Simulation summary

1. polar orthorhombic (Pca21) Hf0.5Zr0.5O2 with Sb on 12.5% of the cation sites and compensating vacancies on 3.12% of the O sites, stress-free, one quasi-random Hf14Zr14Sb4O62 cell, single domain, axis 1 the long one and 3 along the polarization as counted from fluorite: r2SCAN+rVV10 (remark: not checked against measurements) elastic constant C44 80 GPa, elastic constant C55 51 GPa, elastic constant C66 99 GPa
2. beryllium-doped ZrO2 in the polar Pca2_1 phase, Be on 3.12% of cation sites with compensating V_O on 1.56% of O sites, (001) film, -2% biaxial strain, Zr31BeO63 SQS cell, single domain, axis 1 = long axis, axis 3 ∥ P (fluorite reference): DFT-PBEsol (remark: not checked against measurements) elastic constant C44 77 GPa, elastic constant C55 79 GPa, elastic constant C66 121 GPa
3. polar o-Hf0.5Zr0.5O2 with 6.25% of the cations replaced by Ce, (001) film, +1% biaxial strain, Hf15Zr15Ce2O64 SQS cell, single domain, axis 1 = long axis, axis 3 ∥ P (fluorite reference): DFT-PBEsol (remark: not checked against measurements) elastic constant C44 81 GPa, elastic constant C55 75 GPa, elastic constant C66 109 GPa
4. polar o-phase ZrO2 (Pca2_1) doped with Y on 6.25% of cation sites, with 1.56% of the O sites vacant for charge compensation and a further 1.56% vacant uncompensated, zero stress, single Zr30Y2O62 SQS, single domain, axis 1 ∥ long axis, axis 3 ∥ P (fluorite reference): hybrid DFT (HSE06) (remark: not checked against measurements) elastic constant C44 81 GPa, elastic constant C55 69 GPa, elastic constant C66 103 GPa
5. polar orthorhombic (Pca21) HfO2 with Zr on 25% of the cation sites, with the dopants filling adjacent cation planes in turn, normal to the polar phase's a axis, stress-free, Hf24Zr8O64 cell, single domain, axis 1 the long one and 3 along the polarization as counted from fluorite: r2SCAN+rVV10 (remark: not checked against measurements) elastic constant C44 97 GPa, elastic constant C55 98 GPa, elastic constant C66 139 GPa
6. bismuth-doped HfO2 in the polar Pca2_1 phase, Bi on 6.25% of cation sites with compensating V_O on 1.56% of O sites, zero stress, single Hf30Bi2O63 SQS, single domain, axis 1 ∥ long axis, axis 3 ∥ P (fluorite reference): hybrid DFT (HSE06) (remark: not checked against measurements) elastic constant C44 93 GPa, elastic constant C55 79 GPa, elastic constant C66 118 GPa
7. cation-codoped polar orthorhombic ZrO2 containing Ca (3.12% of cation sites) and Ta (6.25% of cation sites), zero stress, single Zr29Ta2CaO64 SQS, single domain, axis 1 ∥ long axis, axis 3 ∥ P (fluorite reference): DFT (LDA) (remark: not checked against measurements) elastic constant C44 86 GPa, elastic constant C55 92 GPa, elastic constant C66 129 GPa
8. Gd,Sc-codoped polar orthorhombic (Pca2_1) Hf0.5Zr0.5O2 with Gd on 3.12% and Sc on 3.12% of the cation sites and compensating vacancies on 1.56% of the O sites, zero stress, single Hf15Zr15GdScO63 SQS, single domain, axis 1 ∥ long axis, axis 3 ∥ P (fluorite reference): DFT-PBEsol (remark: not checked against measurements) elastic constant C44 81 GPa, elastic constant C55 78 GPa, elastic constant C66 112 GPa
9. Y,Gd-codoped polar orthorhombic (Pca2_1) Hf0.5Zr0.5O2 with Y on 3.12% and Gd on 3.12% of the cation sites and compensating vacancies on 1.56% of the O sites, zero stress, single Hf15Zr15YGdO63 SQS, single domain, axis 1 ∥ long axis, axis 3 ∥ P (fluorite reference): DFT (r2SCAN) (remark: not checked against measurements) elastic constant C44 85 GPa, elastic constant C55 77 GPa, elastic constant C66 113 GPa
10. barium-doped Hf0.5Zr0.5O2 in the polar Pca2_1 phase, Ba on 3.12% of cation sites with compensating V_O on 1.56% of O sites, (111) film, +3% biaxial strain, Zr16Hf15BaO63 SQS cell, single domain, axis 1 = long axis, axis 3 ∥ P (fluorite reference): r2SCAN+rVV10 (remark: not checked against measurements) elastic constant C44 75 GPa, elastic constant C55 45 GPa, elastic constant C66 86 GPa
11. polar orthorhombic (Pca21) Hf0.5Zr0.5O2 with Ga on 12.5% of the cation sites and compensating vacancies on 3.12% of the O sites, stress-free, one quasi-random Hf14Zr14Ga4O62 cell, single domain, axis 1 the long one and 3 along the polarization as counted from fluorite: DFT (r2SCAN) (remark: not checked against measurements; the polar phase is strongly distorted) elastic constant C44 70 GPa, elastic constant C55 51 GPa, elastic constant C66 80 GPa
12. magnesium-doped ZrO2 in the polar Pca2_1 phase, Mg on 3.12% of cation sites with compensating V_O on 1.56% of O sites, (111) film, +3% biaxial strain, Zr31MgO63 SQS cell, single domain, axis 1 = long axis, axis 3 ∥ P (fluorite reference): r2SCAN+rVV10 (remark: not checked against measurements; the polar phase is strongly distorted) elastic constant C44 62 GPa, elastic constant C55 10 GPa, elastic constant C66 62 GPa
13. polar Pca2₁ ZrO2 with cation-site Ta and anion-site N fractions of 3.12% and 1.56% respectively, zero stress, single Zr31TaO63N SQS, single domain, axis 1 ∥ long axis, axis 3 ∥ P (fluorite reference): DFT (r2SCAN) (remark: not checked against measurements) elastic constant C44 86 GPa, elastic constant C55 83 GPa, elastic constant C66 121 GPa
14. polar orthorhombic (Pca21) HfO2 with Ba on 6.25% of the cation sites and Mo on 6.25% of the cation sites, stress-free, one quasi-random Hf28Ba2Mo2O64 cell, single domain, axis 1 the long one and 3 along the polarization as counted from fluorite: DFT (LDA) (remark: not checked against measurements) elastic constant C44 82 GPa, elastic constant C55 78 GPa, elastic constant C66 113 GPa
15. o-ZrO2 (Pca21) with Ge on 12.5% of cation sites in a clustered arrangement, zero stress, Zr28Ge4O64 supercell, single domain, axis 1 ∥ long axis, axis 3 ∥ P (fluorite reference): hybrid DFT (HSE06) (remark: not checked against measurements) elastic constant C44 83 GPa, elastic constant C55 34 GPa, elastic constant C66 93 GPa
16. scandium-doped HfO2 in the polar Pca2_1 phase, Sc on 6.25% of cation sites with compensating V_O on 1.56% of O sites, (111) film, -2% biaxial strain, Hf30Sc2O63 SQS cell, single domain, axis 1 = long axis, axis 3 ∥ P (fluorite reference): DFT (LDA) (remark: not checked against measurements) elastic constant C44 92 GPa, elastic constant C55 101 GPa, elastic constant C66 139 GPa
17. cation-codoped polar orthorhombic ZrO2 containing Y (12.5% of cation sites) and W (6.25% of cation sites), zero stress, single Zr26Y4W2O64 SQS, single domain, axis 1 ∥ long axis, axis 3 ∥ P (fluorite reference): DFT (r2SCAN) (remark: not checked against measurements) elastic constant C44 78 GPa, elastic constant C55 66 GPa, elastic constant C66 100 GPa
18. Al,Ge-codoped polar orthorhombic (Pca2_1) HfO2 with Al on 12.5% and Ge on 6.25% of the cation sites and compensating vacancies on 3.12% of the O sites, zero stress, single Hf26Al4Ge2O62 SQS, single domain, axis 1 ∥ long axis, axis 3 ∥ P (fluorite reference): r2SCAN+rVV10 (remark: not checked against measurements; the polar phase is strongly distorted) elastic constant C44 58 GPa, elastic constant C55 34 GPa, elastic constant C66 76 GPa
19. polar orthorhombic (Pca21) HfO2 with V on 3.12% of the cation sites and N on 1.56% of the anion sites, stress-free, one quasi-random Hf31VO63N cell, single domain, axis 1 the long one and 3 along the polarization as counted from fluorite: DFT (LDA) (remark: not checked against measurements) elastic constant C44 94 GPa, elastic constant C55 95 GPa, elastic constant C66 139 GPa
20. Gd,Ti-codoped polar orthorhombic (Pca2_1) HfO2 with Gd on 12.5% and Ti on 6.25% of the cation sites and compensating vacancies on 3.12% of the O sites, zero stress, single Hf26Gd4Ti2O62 SQS, single domain, axis 1 ∥ long axis, axis 3 ∥ P (fluorite reference): hybrid DFT (HSE06) (remark: not checked against measurements; the polar phase is strongly distorted) elastic constant C44 79 GPa, elastic constant C55 67 GPa, elastic constant C66 90 GPa
21. polar o-HfO2 with 6.25% of the cations replaced by Ce, (001) film, +2% biaxial strain, Hf30Ce2O64 SQS cell, single domain, axis 1 = long axis, axis 3 ∥ P (fluorite reference): DFT (r2SCAN) (remark: not checked against measurements) elastic constant C44 87 GPa, elastic constant C55 60 GPa, elastic constant C66 101 GPa
22. aluminum-doped HfO2 in the polar Pca2_1 phase, Al on 6.25% of cation sites with compensating V_O on 1.56% of O sites, (001) film, -1% biaxial strain, Hf30Al2O63 SQS cell, single domain, axis 1 = long axis, axis 3 ∥ P (fluorite reference): DFT-PBEsol (remark: not checked against measurements) elastic constant C44 72 GPa, elastic constant C55 71 GPa, elastic constant C66 113 GPa
23. gallium-doped ZrO2 in the polar Pca2_1 phase, Ga on 6.25% of cation sites with compensating V_O on 1.56% of O sites, (001) film, 0% biaxial strain, Zr30Ga2O63 SQS cell, single domain, axis 1 = long axis, axis 3 ∥ P (fluorite reference): DFT (LDA) (remark: not checked against measurements) elastic constant C44 68 GPa, elastic constant C55 64 GPa, elastic constant C66 103 GPa
24. erbium-doped Hf0.5Zr0.5O2 in the polar Pca2_1 phase, Er on 6.25% of cation sites with compensating V_O on 1.56% of O sites, (111) film, -2% biaxial strain, Hf15Zr15Er2O63 SQS cell, single domain, axis 1 = long axis, axis 3 ∥ P (fluorite reference): DFT (r2SCAN) (remark: not checked against measurements) elastic constant C44 86 GPa, elastic constant C55 84 GPa, elastic constant C66 121 GPa
25. polar orthorhombic (Pca21) ZrO2, (011) film at +1% biaxial strain, single domain, axis 1 the long one and 3 along the polarization as counted from fluorite: DFT (r2SCAN) (remark: not checked against measurements) elastic constant C44 85 GPa, elastic constant C55 75 GPa, elastic constant C66 114 GPa
26. cation-codoped polar orthorhombic ZrO2 containing Mg (3.12% of cation sites) and W (3.12% of cation sites), zero stress, single Zr30MgWO64 SQS, single domain, axis 1 ∥ long axis, axis 3 ∥ P (fluorite reference): r2SCAN+rVV10 (remark: not checked against measurements) elastic constant C44 84 GPa, elastic constant C55 84 GPa, elastic constant C66 119 GPa
27. polar orthorhombic HfO2 containing Zr on 50% of the cation sites in a planar arrangement, adjacent cation planes normal to the b axis being filled in turn, zero stress, Hf16Zr16O64 supercell, single domain, axis 1 ∥ long axis, axis 3 ∥ P (fluorite reference): DFT (LDA) (remark: not checked against measurements) elastic constant C44 91 GPa, elastic constant C55 98 GPa, elastic constant C66 138 GPa
28. polar orthorhombic (Pca21) HfO2 with N on 3.12% of the anion sites and compensating vacancies on 1.56% of the O sites, (111) film at +2% biaxial strain, Hf32O61N2 cell, single domain, axis 1 the long one and 3 along the polarization as counted from fluorite: DFT (LDA) (remark: not checked against measurements) elastic constant C44 85 GPa, elastic constant C55 79 GPa, elastic constant C66 117 GPa
29. ferroelectric orthorhombic (Pca2_1) HfO2 with 3.12% uncompensated oxygen vacancies (per O site), Hf32O62 cell, single-domain (111) film at +2% equibiaxial strain, index 1 for the long axis and 3 for the direction of polarization with respect to fluorite: r2SCAN+rVV10 (remark: not checked against measurements) elastic constant C44 91 GPa, elastic constant C55 79 GPa, elastic constant C66 124 GPa
30. strontium-doped Hf0.5Zr0.5O2 in the polar Pca2_1 phase, Sr on 3.12% of cation sites with compensating V_O on 1.56% of O sites, (111) film, -1% biaxial strain, Zr16Hf15SrO63 SQS cell, single domain, axis 1 = long axis, axis 3 ∥ P (fluorite reference): r2SCAN+rVV10 (remark: not checked against measurements) elastic constant C44 91 GPa, elastic constant C55 91 GPa, elastic constant C66 124 GPa
31. Pca21-phase HfO2 with W on 6.25% and vacancies on 3.12% of the cation sites, the vacancies compensating the dopant charge, zero stress, single Hf29W2O64 SQS, single domain, axis 1 ∥ long axis, axis 3 ∥ P (fluorite reference): r2SCAN+rVV10 (remark: not checked against measurements) elastic constant C44 89 GPa, elastic constant C55 90 GPa, elastic constant C66 130 GPa
32. ZrO2:Sn (polar orthorhombic, Pca2_1) with Sn on 6.25% of cation sites and 1.56% of O sites vacant, the vacancies uncompensated, zero stress, single Zr30Sn2O63 SQS, single domain, axis 1 ∥ long axis, axis 3 ∥ P (fluorite reference): DFT-PBEsol (remark: not checked against measurements) elastic constant C44 77 GPa, elastic constant C55 75 GPa, elastic constant C66 108 GPa